First-principles data

Crystal	Space group	System	Method	Calculated band gap [eV]	observed
Zr2RuGe2	P4/mbm	+1% uniaxial strain along [110]	AM05	0.00	-
8H-silicon carbide	-	+5.4% shear strain between [11-20] and [1-100]	CAM-B3LYP	5.41	unstrained SiC (8H, P63mc): band gap = 2.86 eV (indirect, exciton gap)
ordered ZnS0.625Se0.25Te0.125	P3m1	-	r²SCAN	0.68	-
Mo4WAl	C2/m	-	LDA	0.00	-